Calculated properties

- reaction NH$_3$ + Al(OH)$_2$(OAl(OH)$_2$(H$_2$O))(H$_2$O) → Al(OH)$_2$(NH$_2$)(H$_2$O) + Al(OH)$_3$(H$_2$O) in water, 1 mol dm⁻³ in pure water, undissociated forms, no explicit solvent: LC-ωPBE-D3(BJ)/SMD//B3LYP-D4 (remark: checked against only a few measurements) Gibbs free energy of reaction at 25 °C 10.1 kJ mol⁻¹
- aqueous-phase reaction between Si(NH$_2$)$_3$(NHBH$_2$) and H$_3$PO$_4$ giving Si(NH$_2$)$_3$(OP(O)(OH)$_2$) and BH$_2$(NH$_2$), 1 mol dm⁻³ in pure water, undissociated forms, no explicit solvent: ωB97M-V/SMD//B3LYP-D4 (remark: checked against only a few measurements) Gibbs free energy of reaction at 25 °C -92.0 kJ mol⁻¹, ΔE$_{elec}$ of reaction -106.9 kJ mol⁻¹
- the aqueous reaction H2O2 + Ti(OH)3(NHTi(OH)3) → Ti(OH)3(OOH) + Ti(OH)3(NH2), undissociated molecules at 1 mol/L in pure water, no explicit solvent: ωB97M-V/C-PCM//B3LYP-D4 (remark: checked against only a few measurements) Gibbs free energy of reaction at 25 °C -84.4 kJ mol⁻¹
- H$_3$PO$_4$ + Zr(OH)$_3$(OHf(OH)$_3$) → P(O)(OH)$_2$(OHf(OH)$_3$) + Zr(OH)$_4$ (in aqueous solution), 1 mol dm⁻³ in pure water, undissociated forms, no explicit solvent: LC-ωPBE-D3(BJ)/SMD//B3LYP-D4 (remark: checked against only a few measurements) Gibbs free energy of reaction at 25 °C -25.5 kJ mol⁻¹
- reaction H$_2$O + GeH$_2$(OH)(SiH$_3$) → H$_2$ + GeH(OH)$_2$(SiH$_3$) in aqueous solution, 1 mol dm⁻³ in pure water, undissociated forms, no explicit solvent: r2SCAN-D4/SMD//B3LYP-D4 (remark: checked against only a few measurements) Gibbs free energy of reaction at 25 °C -22.9 kJ mol⁻¹
- aqueous reaction H2O + H16O2Si10 (SMILES O[Si]1(O)[SiH]2[SiH2][SiH]3[SiH2][SiH]([SiH2]2)[SiH2][SiH]1[SiH2]3) → H18O3Si10 (SMILES O[Si](O)(O)[SiH]1[SiH2][SiH]2[SiH2][SiH2][SiH2][SiH]([SiH2]2)[SiH2]1), 1 mol dm⁻³ in pure water, undissociated forms, no explicit solvent: ωB97M-V/SMD//B3LYP-D4 (remark: checked against only a few measurements) Gibbs free energy of reaction at 25 °C -79.0 kJ mol⁻¹, ΔE$_{elec}$ of reaction -101.0 kJ mol⁻¹
- the aqueous reaction HCl + SiH(SiH3)3 → H2 + SiCl(SiH3)3, undissociated molecules at 1 mol/L in pure water, no explicit solvent: ωB97M-V/C-PCM//B3LYP-D4 (remark: checked against only a few measurements) Gibbs free energy of reaction at 25 °C -57.4 kJ mol⁻¹
- reaction H$_2$O$_2$ + Si(OH)(PH$_2$)(SiH$_3$)$_2$ → H$_2$O + Si(OH)(PH$_2$)(SiH$_3$)(OSiH$_3$) in aqueous solution, 1 mol dm⁻³ in pure water, undissociated forms, no explicit solvent: DLPNO-CCSD(T)/CBS//B3LYP-D4 plus ωB97M-V/SMD solvation (remark: checked against only a few measurements) Gibbs free energy of reaction at 25 °C -534.0 kJ mol⁻¹
- the aqueous reaction Si(OH)3(CH3) + H3PO4 → CH4 + Si(OH)3(OP(O)(OH)2), undissociated molecules at 1 mol/L in pure water, no explicit solvent: ωB97M-V/SMD//B3LYP-D4 (remark: checked against only a few measurements) Gibbs free energy of reaction at 25 °C -91.8 kJ mol⁻¹, ΔE$_{elec}$ of reaction -101.2 kJ mol⁻¹
- reaction Si(OH)$_3$(CH$_3$) + H$_2$O → CH$_4$ + Si(OH)$_4$ in aqueous solution, 1 mol dm⁻³ in pure water, undissociated forms, no explicit solvent: ωB97M-V/C-PCM//B3LYP-D4 (remark: checked against only a few measurements) Gibbs free energy of reaction at 25 °C -107.6 kJ mol⁻¹
- the aqueous reaction H2O + SiH(GeH3)2(SiH3) → SiH(OH)(GeH3)2 + SiH4, undissociated molecules at 1 mol/L in pure water, no explicit solvent: LC-ωPBE-D3(BJ)/SMD//B3LYP-D4 (remark: checked against only a few measurements) Gibbs free energy of reaction at 25 °C -49.0 kJ mol⁻¹
- the aqueous reaction H2O + GeHF2(SiH3) → GeHF2(OH) + SiH4, undissociated molecules at 1 mol/L in pure water, no explicit solvent: LC-ωPBE-D3(BJ)/SMD//B3LYP-D4 (remark: checked against only a few measurements) Gibbs free energy of reaction at 25 °C -27.2 kJ mol⁻¹
- aqueous reaction HF + H14Si9 (SMILES [SiH2]1[SiH]2[SiH2][SiH]3[SiH2][SiH]1[SiH2][SiH]3[SiH2]2) → H15FSi9 (SMILES F[SiH]1[SiH2][SiH]2[SiH2][SiH]([SiH3])[SiH2][SiH]1[SiH2]2), 1 mol dm⁻³ in pure water, undissociated forms, no explicit solvent: ωB97M-V/SMD//B3LYP-D4 (remark: checked against only a few measurements; the continuum hydrates HF too weakly) Gibbs free energy of reaction at 25 °C -68.8 kJ mol⁻¹, ΔE$_{elec}$ of reaction -97.0 kJ mol⁻¹
- reaction HF + Ga(OH)$_2$(NH$_2$)(H$_2$O) → NH$_3$ + GaF(OH)$_2$(H$_2$O) in aqueous solution, 1 mol dm⁻³ in pure water, undissociated forms, no explicit solvent: DLPNO-CCSD(T)/CBS//B3LYP-D4 plus ωB97M-V/SMD solvation (remark: checked against only a few measurements; the continuum hydrates HF too weakly) Gibbs free energy of reaction at 25 °C 2.6 kJ mol⁻¹
- reaction HCl + Te(GeH$_3$)(GeH$_2$OH) → TeH(GeH$_3$) + GeH$_2$Cl(OH) in aqueous solution, 1 mol dm⁻³ in pure water, undissociated forms, no explicit solvent: ωB97M-V/C-PCM//B3LYP-D4 (remark: checked against only a few measurements) Gibbs free energy of reaction at 25 °C -18.3 kJ mol⁻¹
- reaction NH$_2$OH + Ge(OH)$_3$(OSiH$_3$) → Ge(OH)$_3$(ONH$_2$) + SiH$_3$(OH) in aqueous solution, 1 mol dm⁻³ in pure water, undissociated forms, no explicit solvent: PBE0-D3(BJ)/SMD//B3LYP-D4 (remark: checked against only a few measurements) Gibbs free energy of reaction at 25 °C 15.7 kJ mol⁻¹
- reaction CH$_3$C(O)OOH + GeF(GeH$_3$)$_3$ → CH$_3$COOH + GeF(GeH$_3$)$_2$(OGeH$_3$) in aqueous solution, 1 mol dm⁻³ in pure water, undissociated forms, no explicit solvent: r2SCAN-D4/SMD//B3LYP-D4 (remark: checked against only a few measurements) Gibbs free energy of reaction at 25 °C -354.0 kJ mol⁻¹
- reaction HF + SiBr(SiH$_3$)$_3$ → HBr + SiF(SiH$_3$)$_3$ in aqueous solution, 1 mol dm⁻³ in pure water, undissociated forms, no explicit solvent: ωB97M-V/SMD//B3LYP-D4 (remark: checked against only a few measurements; the continuum hydrates HF too weakly) Gibbs free energy of reaction at 25 °C -4.9 kJ mol⁻¹, ΔE$_{elec}$ of reaction 3.7 kJ mol⁻¹
- the aqueous reaction H2O + H8O7Si5 (SMILES O[Si]12O[SiH2]O[SiH](O[SiH2]O1)O[SiH2]O2) → H10O8Si5 (SMILES O[SiH2]O[SiH]1O[SiH2]O[Si](O)(O)O[SiH2]O1), undissociated molecules at 1 mol/L in pure water, no explicit solvent: PBE0-D3(BJ)/SMD//B3LYP-D4 (remark: checked against only a few measurements) Gibbs free energy of reaction at 25 °C 15.2 kJ mol⁻¹
- reaction H$_3$PO$_4$ + GeH$_2$(GeH$_3$)$_2$ → P(O)(OH)$_2$(OGeH$_2$GeH$_3$) + GeH$_4$ in aqueous solution, 1 mol dm⁻³ in pure water, undissociated forms, no explicit solvent: PBE0-D3(BJ)/SMD//B3LYP-D4 (remark: checked against only a few measurements) Gibbs free energy of reaction at 25 °C 5.5 kJ mol⁻¹
- the aqueous reaction H2O + Al(OH)2(NHAl(OH)2(H2O))(H2O) → Al(OH)2(NH2)(H2O) + Al(OH)3(H2O), undissociated molecules at 1 mol/L in pure water, no explicit solvent: r2SCAN-D4/SMD//B3LYP-D4 (remark: checked against only a few measurements) Gibbs free energy of reaction at 25 °C -31.2 kJ mol⁻¹
- reaction H$_2$O + Y(OH)$_2$(OHf(OH)$_3$)(H$_2$O) → Hf(OH)$_4$ + Y(OH)$_3$(H$_2$O) in water, 1 mol dm⁻³ in pure water, undissociated forms, no explicit solvent: PBE0-D3(BJ)/SMD//B3LYP-D4 (remark: checked against only a few measurements) Gibbs free energy of reaction at 25 °C 15.0 kJ mol⁻¹
- aqueous H$_2$O + Si(OH)$_3$(OGe(OH)$_3$) reaction that gives Si(OH)$_4$ + Ge(OH)$_4$, 1 mol dm⁻³ in pure water, undissociated forms, no explicit solvent: DLPNO-CCSD(T)/CBS//B3LYP-D4 plus ωB97M-V/SMD solvation (remark: checked against only a few measurements) Gibbs free energy of reaction at 25 °C -4.2 kJ mol⁻¹
- aqueous NH$_3$ + Sn(OH)$_3$(OSn(OH)$_3$) reaction that gives Sn(OH)$_3$(NH$_2$) + Sn(OH)$_4$, 1 mol dm⁻³ in pure water, undissociated forms, no explicit solvent: ωB97M-V/C-PCM//B3LYP-D4 (remark: checked against only a few measurements) Gibbs free energy of reaction at 25 °C 13.5 kJ mol⁻¹
- the aqueous reaction Si(OH)3(NH2) + H2O → NH3 + Si(OH)4, undissociated molecules at 1 mol/L in pure water, no explicit solvent: DLPNO-CCSD(T)/CBS//B3LYP-D4 plus ωB97M-V/SMD solvation (remark: checked against only a few measurements) Gibbs free energy of reaction at 25 °C -44.9 kJ mol⁻¹
- reaction HF + SiH(SiH$_3$)$_2$(SiH$_2$OH) → SiH$_2$F(OH) + SiH$_2$(SiH$_3$)$_2$ in aqueous solution, 1 mol dm⁻³ in pure water, undissociated forms, no explicit solvent: ωB97M-V/SMD//B3LYP-D4 (remark: checked against only a few measurements; the continuum hydrates HF too weakly) Gibbs free energy of reaction at 25 °C -143.5 kJ mol⁻¹, ΔE$_{elec}$ of reaction -134.8 kJ mol⁻¹
- reaction HCl + Ge(OH)$_3$(OGeF$_3$) → GeF$_3$Cl + Ge(OH)$_4$ in aqueous solution, 1 mol dm⁻³ in pure water, undissociated forms, no explicit solvent: ωB97M-V/C-PCM//B3LYP-D4 (remark: checked against only a few measurements) Gibbs free energy of reaction at 25 °C -17.4 kJ mol⁻¹
- the aqueous reaction H2O2 + GeH2(GeH3)2 → GeH2(OOH)(GeH3) + GeH4, undissociated molecules at 1 mol/L in pure water, no explicit solvent: ωB97M-V/SMD//B3LYP-D4 (remark: checked against only a few measurements) Gibbs free energy of reaction at 25 °C 14.4 kJ mol⁻¹, ΔE$_{elec}$ of reaction 21.8 kJ mol⁻¹
- the aqueous reaction HF + SiCl2(OH)2 → HCl + SiFCl(OH)2, undissociated molecules at 1 mol/L in pure water, no explicit solvent: PBE0-D3(BJ)/SMD//B3LYP-D4 (remark: checked against only a few measurements; the continuum hydrates HF too weakly) Gibbs free energy of reaction at 25 °C -37.6 kJ mol⁻¹
- aqueous HF + Hf(OH)$_3$(OHf(OH)$_3$) reaction that gives HfF(OH)$_3$ + Hf(OH)$_4$, 1 mol dm⁻³ in pure water, undissociated forms, no explicit solvent: LC-ωPBE-D3(BJ)/SMD//B3LYP-D4 (remark: checked against only a few measurements; the continuum hydrates HF too weakly) Gibbs free energy of reaction at 25 °C -52.9 kJ mol⁻¹
- the aqueous reaction H2O + SiF(OH)2(NHSiH3) → SiH3(NH2) + SiF(OH)3, undissociated molecules at 1 mol/L in pure water, no explicit solvent: ωB97M-V/SMD//B3LYP-D4 (remark: checked against only a few measurements) Gibbs free energy of reaction at 25 °C -35.7 kJ mol⁻¹, ΔE$_{elec}$ of reaction -18.3 kJ mol⁻¹
- the aqueous reaction HF + Si(OH)(PH2)(SiH3)2 → SiF(OH)(PH2)(SiH3) + SiH4, undissociated molecules at 1 mol/L in pure water, no explicit solvent: ωB97M-V/SMD//B3LYP-D4 (remark: checked against only a few measurements; the continuum hydrates HF too weakly) Gibbs free energy of reaction at 25 °C -142.2 kJ mol⁻¹, ΔE$_{elec}$ of reaction -134.9 kJ mol⁻¹